Calculated properties

Calculations on the gas-phase dissociative electron attachment e⁻ + Ru(CO)(PMe3) → Ru(PMe3)⁻ + CO with B2GP-PLYP-D3(BJ)//ωB97X-D3(BJ) (remark: not checked against measurements; a ground state's spin is unsure) yield a thermochemical reaction threshold ΔE(0 K) of 2.33 eV.

With transition-state theory on rev-vdW-DF2//r2SCAN+rVV10 (no better than guessing on published processes), we obtain for the initial uptake of MoOCl4 with no inhibitor on bare NiSi(010), in the setting Pnma, whose b is the shortest axis versus amorphous SiO2 with 4.1 OH per nm² (p_precursor = 10 Pa) (remark: this method missed its lab check on sticking probabilities; first steps on ideal surfaces, not a film's selectivity; one patch of a glass that a learned potential made; the slab has a lower form; this approach missed its lab check on selectivity; uptake on NiSi(010) may be too high) a base-10 logarithm of the NiSi(010)-to-SiO2 uptake rate ratio at 250 °C of 2.3, a base-10 logarithm of the NiSi(010)-to-SiO2 uptake rate ratio at 400 °C of 2.9 and a base-10 logarithm of the NiSi(010)-to-SiO2 uptake rate ratio at 550 °C of 3.2.

Calculations on a Si atom (in Cl5Si2; bonded to 2 Cl and Si, and to O of the surface) of reacted Si2Cl6 (split into Cl5Si2 (on Hf and O) and Cl (on Hf)) on (-111)-oriented monoclinic HfO2 after surface hydroxylation (2.3 × 10¹⁴ terminal and 2.3 × 10¹⁴ bridging OH groups/cm²) (adsorbed at an areal density of 0.76/nm²) with r2SCAN+rVV10 (remark: other products may be lower) yield a distance from Si to its nearest bonded Cl neighbour of 2.04 Å, a max. Si-Cl bond distance of 2.07 Å, an internuclear distance of the silicon-silicon bond of 2.33 Å, an adsorbate–surface Si–O bond length of 1.62 Å and a vertical distance above the highest heavy atom of the adsorbate-free surface of 1.0 Å.

Calculations on the surface reaction CCF3_ads → CCF2_ads + F_ads on single-crystal Ir(111) with RPBE//rev-vdW-DF2 yield an E_TS − E_IS, with the adsorbed reactant as initial state of 1.31 eV.

With LAK on r2SCAN geometries, we obtain for a Zn atom (neighbours O at 1.91, 1.98, 2.00 and 2.09 Å; nearest metal Ga at 2.76 Å; 3.48 Å from the defect) at interstitial H (charge 0; as H on metal; nearest metals Zn at 1.8 Å, Zn at 1.8 Å, Ga at 2.4 Å, Ga at 2.7 Å and Zn at 3.0 Å) in amorphous phase of In-Ga-Zn-O with 1:3:6 cation stoichiometry (remark: a learned potential made the glass; the structure isn't a minimum in HSE06; the isotropic part lacks core polarization; this form is never the stable one in HSE06) an A_iso(⁶⁷Zn) of -6.9 MHz, a zinc-67 principal hyperfine parameter A of smallest magnitude of -6.0 MHz, a ⁶⁷Zn hyperfine principal value (intermediate in magnitude) of -7.0 MHz and a largest-magnitude principal component of the zinc-67 hyperfine interaction of -7.8 MHz.

With LAK on r2SCAN geometries, we obtain for a Ga atom (bonded to 5 O; 3.84 Å from the defect) at an O vacancy (charge 0; the missing O was bonded to 4 In; nearest metals In at 1.9 Å, In at 2.1 Å, In at 2.2 Å, In at 2.6 Å and In at 3.6 Å) in amorphous InGaO_x (In/Ga = 2/1) (remark: such values missed their lab check; a learned potential made the glass; it may ionize in a larger cell; the sign means little, as η is near 1) a ⁷¹Ga C_Q of -7.7 MHz.

Calculations on an O atom (bonded to 2 Si at 1.62 to 1.64 Å with an angle of 137°; 2.7 Å from the defect's centre; 0.6 Å into the amorphous SiO2 from the interface) at interstitial H (charge +1; 1.9 Å into the Si from the interface) in a stack of SiO2 on (001) silicon (model 2) with r2SCAN ΔSCF on HSE06 geometries (remark: atoms' shifts narrowly missed their lab check; one small model of the interface) yield an O 1s core-level shift with respect to the mean binding energy in the interior of a-SiO2 without the defect of 0.01 eV.

Calculations on the gas-phase reaction NiCl2(OMe2) → NiCl2 + Me2O with a collision-limit estimate on ωB97M-V//PBE0-D3(BJ) (remark: not checked against measurements) yield a log10 of an upper bound on the high-pressure rate constant in s⁻¹ at 200 °C of 6.8, a log10 of an upper bound on the high-pressure rate constant in s⁻¹ at 300 °C of 8.5 and a log10 of an upper bound on the high-pressure rate constant in s⁻¹ at 400 °C of 9.7.

With HSE06, we obtain for S_O in α-quartz SiO2 in No. 154 (charge +1, spin 1/2, about C1 symmetry, nucleus: S with 2 Si at 2.17 to 2.18 Å, part of the defect and with the most spin) a ³³S nuclear quadrupole coupling constant of -33.7 MHz, an EFG asymmetry parameter η of 0.55, a net unpaired spin inside the atomic Voronoi polyhedron of 0.834 electrons, an atomic s spin population ρ_s (PAW sphere) of 0.018 electrons, a local p-channel spin population (PAW-sphere projection) of 0.515 electrons and a d-orbital spin population in the atom's PAW sphere of 0.001 electrons.

With ωB97M-V//PBE0-D3(BJ), we obtain for the gas-phase reaction Zr(NMe2)4 + HF → ZrF(NMe2)3 + HNMe2 (remark: not checked against measurements; the reactants first form a complex; the barrier from the reactants' complex may be much higher) a Δ‡H (one step, 298 K, from separated reactants) of -50.7 kJ mol⁻¹, a Δ‡G (one step, 298 K, 1 bar, from separated reactants) of -5 kJ mol⁻¹, a Δ‡G (one step, 500 K, 1 bar, from separated reactants) of 25 kJ mol⁻¹ and a Δ‡G (one step, 700 K, 1 bar, from separated reactants) of 56 kJ mol⁻¹.

Calculations on an O atom (bonded to 1 In and 3 Zn; to 4 Zn without the defect; 2.57 Å from the defect) at an O vacancy (charge +2; the missing O was bonded to 1 In and 3 Zn; nearest metals Zn at 1.7 Å, In at 2.0 Å, Zn at 2.6 Å, Zn at 3.1 Å and Zn at 3.2 Å) in amorphous In-Zn oxide (In:Zn = 1:3) with LAK on r2SCAN geometries (remark: such values missed their lab check; a learned potential made the glass; the sign means little, as η is near 1) yield a nuclear quadrupole coupling constant C_Q of ¹⁷O of 2.54 MHz.

Calculations on a Zn atom (neighbours O at 1.99, 2.02 and 2.04 Å; H at 1.62 Å; nearest metal In at 2.90 Å; 1.62 Å from the defect) at an O vacancy holding one H (charge +1; as H on metal; the missing O was bonded to 3 In and 1 Zn; nearest metals Zn at 1.8 Å, In at 2.1 Å, In at 2.3 Å, In at 2.6 Å and In at 3.4 Å) in amorphous InZnO_x (In/Zn = 2/1) with LAK ΔSCF on r2SCAN geometries (remark: not checked against measurements; a learned potential made the glass; without the cell's charged background, about 0.2 eV higher per unit of positive charge) yield a Zn 2p core-level binding energy shift relative to the Zn average in the defect-free film of 0.36 eV.

With HSE06 on r2SCAN geometries, we obtain for an O atom (bonded to 1 In and 2 Ga; 2.71 Å from the defect) at an O vacancy holding one H (charge +1; as H on metal; the missing O was bonded to 1 In, 2 Ga and 1 Zn; nearest metals Ga at 1.9 Å, Zn at 2.1 Å, In at 2.3 Å, Ga at 2.5 Å and Ga at 2.9 Å) in InGaZnO4 (amorphous) (remark: such values missed their lab check; a learned potential made the glass) a nuclear quadrupole coupling constant C_Q of ¹⁷O of 5.68 MHz.

With r2SCAN+rVV10, we obtain for the etch step (*Si)SiF3 + HF(g) + HF(g) → *SiH + HF(g) + SiF4(g) (HF breaking the last Si-Si back bond, with a second HF as the proton's relay; once the site has reacted with 2 HF) on H-Si(110) surface with each top Si atom singly terminated (simulation box with 1.25 nm² in-plane area) (remark: this method missed its lab check on barriers; may include the relief of strain in an etched pit) a back-reaction barrier from an intermediate of 4.29 eV.

Calculations on gaseous GaCl3(NHMe2) (name: trichloro(dimethylamine)gallium) with binary-encounter-Bethe (BEB) theory on Hartree-Fock orbitals with an ωB97M-V threshold (remark: not checked against measurements) yield an electron-impact TICS at 12 eV of 0.136 Å², an electron-impact TICS at 15 eV of 2.09 Å², an electron-impact TICS at 20 eV of 6.30 Å², an electron-impact TICS at 30 eV of 12.5 Å², an electron-impact TICS at 50 eV of 17.7 Å² and an electron-impact TICS at 70 eV of 18.9 Å².

Calculations on the gas-phase dissociative ionization e⁻ + InMe(iBu) → InMe⁺ + iBu + 2 e⁻ with PBE0-D3(BJ)//ωB97X-D3(BJ) (remark: not checked against measurements) yield a thermochemical reaction threshold ΔE(0 K) of 8.26 eV.

With HSE06 ΔSCF on r2SCAN+rVV10 geometries, we obtain for a C atom (bonded to O and 2 C) of gaseous acetone (molecule in vacuo) a C 1s CEBE (vs. vacuum, calibrated to one measured line) of 293.83 eV and a carbon 1s core-electron binding energy shift (ΔCEBE) from C bonded to 4 H in gaseous CH4 of 2.99 eV.

With rev-vdW-DF2//r2SCAN+rVV10, we obtain for the reaction O-H* + Ti(OiPr)4 → O-Ti(OiPr)3* + iPrOH (first ligand exchange) on hydroxylated α-Al2O3(0001) surface (15.3 bridging OH nm⁻²) (slab model with a 1.37 nm² lateral cell) (remark: r2SCAN+rVV10 missed its lab check on barriers) a barrier height referenced to the adsorbed state of 0.93 eV, an E_TS relative to separated reactants of -0.48 eV, an E_b,rev referenced to the adsorbed products of 1.06 eV and an overall energy barrier including desorption (largest rise from any state to a later one) of 0.93 eV.

Calculations on Heusler MgNi2In with r2SCAN + Boltzmann transport with electron-phonon scattering (remark: this method missed its lab check) yield a phonon-limited electrical resistivity at 295 K of 6.35 μΩ·cm and a λ_mfp at 295 K, from ρλ/ρ_e-ph of 11.9 nm.

With GGA-PBEsol, we obtain for HfO2:Mg (Pca2₁, 3.12% cation-site substitution, 1.56% of O sites vacant for charge balance) (film orientation (111), biaxial strain +1%, one Hf31MgO63 SQS, switching path: uniform, polar ↔ spacer layer swap) (remark: the same calculation in r2SCAN+rVV10 missed its lab check; another path to the same state is lower; real films switch at far lower fields) an E_c,int from the path's maximum slope, forward direction of 14.9 MV/cm and an intrinsic switching field from the maximum slope of the energy path, backward of 12.4 MV/cm.

With vdW-DF2, we obtain for tBuCOOH adsorbed on TiN(111), with a full layer of O in the places of the next N, and H on one O in three (intact molecule, surface coverage 1.08 nm^-2) (remark: not checked against measurements; an idealized termination) an adsorption energy (negative if bound) of -0.93 eV.

With ωB97M-V//ωB97X-D3(BJ), we obtain for the gas-phase dissociation AuCl(PMe3)⁻ (in loosely held pieces) → AuCl⁻ + PMe3 (remark: not checked against measurements; the ion is at best metastable; a dipole-bound anion wouldn't show in this basis) a D(0 K) of 0.39 eV.

With r2SCAN+rVV10//rev-vdW-DF2, we obtain for Si2Cl6 adsorbed on the O-precovered (9.7 nm⁻²), Si-terminated (112) surface of tetragonal MoSi2 (slab area 1.24 × 10⁻¹⁴ cm² per cell) (remark: the same calculation in rev-vdW-DF2 missed its lab check on clean surfaces; the surface itself rearranges; the layer rearranges into a lower form than its reference; the search may have missed a lower arrangement of the layer; may include a further rebuilding of the surface) an adsorption energy E_ads (negative = bound) of -0.71 eV and a change in adsorbate binding energy from the clean surface (positive = weakened, negative = strengthened) of -0.12 eV.

Calculations on adsorbed CH3C(CH2)CH3 on β-phase Mo2N(001) with a mixed Mo–N termination with rev-vdW-DF2 (remark: this method missed its lab check) yield an adsorption energy E_ads (negative = bound) of -1.43 eV and a formation energy with CH4(g) and H2(g) as reference states of 1.86 eV.